Computed values

## amorphous oxide of In and Ga in the atomic ratio 1:2, O atom (bonded to 2 In and 2 Ga at 2.00 to 2.36 Å), sample 8, generated by quenching, no defect introduced
LAK on r2SCAN geometries results
remark: such values missed their lab check; a learned potential made the glass
¹⁷O C_Q: -2.69 MHz

## amorphous oxide of In and Ga in the atomic ratio 3:1, O atom (bonded to 3 In and 1 Ga at 1.90 to 2.34 Å), sample 8, generated by quenching, no defect introduced
r2SCAN with semicore states results
remark: such values missed their lab check; a learned potential made the glass
¹⁷O C_Q: -2.71 MHz

## amorphous Ga-Zn oxide (Ga:Zn = 5:1), O atom (bonded to 2 Ga and 2 Zn at 1.88 to 2.13 Å), defect-free, quenched sample 4
LAK on r2SCAN geometries results
remark: such values missed their lab check; a learned potential made the glass; the sign means little, as η is near 1
¹⁷O C_Q: -1.94 MHz

## amorphous oxide of Ga and Zn in the atomic ratio 1:2, O atom (bonded to 4 Zn; 1.95 Å from the defect) at an O vacancy (charge +2; the missing O was bonded to 1 Ga and 2 Zn; nearest metals Zn at 2.1 Å, Zn at 2.1 Å, Ga at 2.5 Å, Zn at 2.9 Å and Zn at 3.3 Å)
HSE06 on r2SCAN geometries results
remark: such values missed their lab check; a learned potential made the glass; includes a lasting rearrangement of the glass
¹⁷O C_Q: -2.04 MHz

## amorphous oxide of Ga and Zn in the atomic ratio 1:5, O atom (bonded to 1 Ga and 3 Zn; 2.93 Å from the defect) at interstitial H (charge -1; as a hydroxyl; nearest metals Zn at 2.3 Å, Zn at 2.3 Å, Zn at 2.4 Å, Zn at 2.4 Å and Zn at 2.5 Å)
HSE06 on r2SCAN geometries results
remark: such values missed their lab check; a learned potential made the glass; it may ionize in a larger cell; metals trap two of the electrons, and in HSE06 such forms are almost never as stable as charge +1; includes a lasting rearrangement of the glass
¹⁷O C_Q: 2.79 MHz

## In-Ga-Zn oxide (amorphous, 3:2:1 metal atomic ratio), O atom (bonded to 3 In and 1 Zn; 2.69 Å from the defect) at an O vacancy (charge 0; the missing O was bonded to 3 In; nearest metals In at 1.7 Å, In at 2.0 Å, In at 2.3 Å, Ga at 3.0 Å and Ga at 3.5 Å)
LAK on r2SCAN geometries results
remark: such values missed their lab check; a learned potential made the glass
¹⁷O C_Q: 3.14 MHz

## amorphous In-Ga-Zn oxide (In:Ga:Zn = 1:3:2), O atom (bonded to 2 Ga and 1 Zn at 1.80 to 1.98 Å), defect-free, quenched sample 6
r2SCAN with semicore states results
remark: such values missed their lab check; a learned potential made the glass
¹⁷O C_Q: 3.92 MHz

## amorphous oxide of In and Ga in the atomic ratio 1:1, O atom (bonded to 3 In at 2.08 to 2.13 Å), sample 7, generated by quenching, no defect introduced
r2SCAN with semicore states results
remark: such values missed their lab check; a learned potential made the glass
¹⁷O C_Q: 5.97 MHz